DFT results

| Crystal | System | Theory | Remark | Result |
|---|---|---|---|---|
| α-cristobalite SiO2(101) with 4.9 Q3 silanols (single Si-OH) per nm² | reaction O-Fe(C5H5)* + O3 → O-Fe(C5H5O3)* (oxidant's insertion; following O-H* + FeCp2 → O-Fe(C5H5)* + CpH; the grafted Fe is bonded to one O and one OH of the surface), surface cell area 1.63 nm² | transition-state theory on rev-vdW-DF2//r2SCAN+rVV10 | not checked against measurements; a barrierless path may exist; one determinant describes ozone poorly | log₁₀ of the first-order rate constant for crossing the barrier from an intermediate, in s⁻¹, at 100 °C 8.1; log₁₀ of the first-order rate constant for crossing the barrier from an intermediate, in s⁻¹, at 200 °C 8.9; log₁₀ of the first-order rate constant for crossing the barrier from an intermediate, in s⁻¹, at 300 °C 9.5; log₁₀ of the first-order rate constant for crossing the barrier from an intermediate, in s⁻¹, at 400 °C 9.8 |
| hydroxylated monoclinic HfO2(001) surface bearing 7.6 bridging OH per nm² | reaction O-H* + BCl3 → O-BCl2* + HCl (first ligand exchange), 1.06 nm² surface cell | transition-state theory on rev-vdW-DF2//r2SCAN+rVV10 | r2SCAN+rVV10 missed its lab check on barriers; a higher saddle may lie on the way; a lower path may exist | log10 of the first-order rate constant in s⁻¹ for barrier crossing from the adsorbed state at 100 °C 0.1; log10 of the first-order rate constant in s⁻¹ for barrier crossing from the adsorbed state at 200 °C 2.9; log10 of the first-order rate constant in s⁻¹ for barrier crossing from the adsorbed state at 300 °C 4.8; log10 of the first-order rate constant in s⁻¹ for barrier crossing from the adsorbed state at 400 °C 6.1 |
| β-Si3N4(0001) functionalized with 6.0 NH2 and 6.0 NH per square nanometer | reaction Ga-N-H* + TaCl5 → Ga-N-TaCl4* + HCl (next cycle's ligand exchange; following N-H* + GaMe3 → N-GaMe2* + CH4 and then N-GaMe2* + NH3 → N-GaMe(NH2)* + CH4 and then N-GaMe(NH2)* + NH3 → N-Ga(NH2)2* + CH4; the grafted Ga is bonded to one N and one NH2 of the surface), 1.50 nm² surface cell | transition-state theory on RPBE//r2SCAN+rVV10 | r2SCAN+rVV10 missed its lab check on barriers; this method's largest rise lies between other states | log k (k in s⁻¹) for crossing the barrier from an intermediate, 100 °C 8.6; log k (k in s⁻¹) for crossing the barrier from an intermediate, 200 °C 9.8; log k (k in s⁻¹) for crossing the barrier from an intermediate, 300 °C 10.6; log k (k in s⁻¹) for crossing the barrier from an intermediate, 400 °C 11.2 |
| 4H-SiC(0001), with one OH on each top Si atom | reaction O-H* + SiH3(NiPr2) → O-SiH3* + HNiPr2 (first ligand exchange), 0.98 nm² cell | transition-state theory on ωB97M-V//r2SCAN+rVV10 | r2SCAN+rVV10 missed its lab check on barriers; a higher saddle may lie on the way; a lower path may exist; on the hexagonally stacked one of this polytype's two terraces | log₁₀ of the first-order rate constant for reaction from the adsorbed state, in s⁻¹, at 100 °C 4.1; log₁₀ of the first-order rate constant for reaction from the adsorbed state, in s⁻¹, at 200 °C 5.9; log₁₀ of the first-order rate constant for reaction from the adsorbed state, in s⁻¹, at 300 °C 7.0; log₁₀ of the first-order rate constant for reaction from the adsorbed state, in s⁻¹, at 400 °C 7.8 |
| hydroxylated (010) surface of β-Ga2O3 with terminal and bridging OH densities of 5.8 and 5.8 nm⁻², respectively | reaction OH* + MeOH → OMe* + H2O (surface group's replacement), surface cell area 1.37 nm² | transition-state theory on r2SCAN+rVV10 | not checked against measurements; the barrier may be largely the molecule's release from another site; the products lie above the transition state | log₁₀ of the first-order rate constant for reaction from the adsorbed state, in s⁻¹, at 400 °C 8.1 |
| Si(100) (2×1) surface with two H per dimer, one on each dimer atom | reaction Si-H* + VOCl3 → Si-VOCl2* + HCl (ligand exchange on a hydrogen-ended surface), surface cell area 1.18 nm² | transition-state theory on HSE06-D3(BJ)//r2SCAN+rVV10 | not checked against measurements | log₁₀ of the first-order rate constant for reaction from the adsorbed state, in s⁻¹, at 300 °C 2.2; log₁₀ of the first-order rate constant for reaction from the adsorbed state, in s⁻¹, at 400 °C 3.8 |
| clean InP(110) | etch step Br2(g) → Br (on 1 In) + Br (on 1 P) (Br2 breaking its Br-Br bond), surface unit cell of 1.47 nm² | transition-state theory on r2SCAN+rVV10 | not checked against measurements; the saddle may be that of another motion | log10 of the first-order rate constant in s⁻¹ for reaction of the adsorbed reactant at 25 °C 10.7; log10 of the first-order rate constant in s⁻¹ for reaction of the adsorbed reactant at 250 °C 11.4; log10 of the first-order rate constant in s⁻¹ for reaction of the adsorbed reactant at 600 °C 11.7 |
| GaN (0001) face covered with adsorbed hydrogen | reaction B(C2H5)3(g) + H* → B(C2H5)2* + C2H6(g) (exchange with a surface group; the molecule's C atom bonds to the surface group's H atom, and the rest of the molecule stays on the surface) at a surface Ga atom, 0.75 ML H coverage, 1.05 nm² surface cell | transition-state theory on HSE06-D3(BJ)//r2SCAN+rVV10 | not checked against measurements; a lower path may exist | log₁₀ of the first-order rate constant for reaction from the adsorbed state, in s⁻¹, at 700 °C 3.7; log₁₀ of the first-order rate constant for reaction from the adsorbed state, in s⁻¹, at 900 °C 5.2; log₁₀ of the first-order rate constant for reaction from the adsorbed state, in s⁻¹, at 1100 °C 6.2 |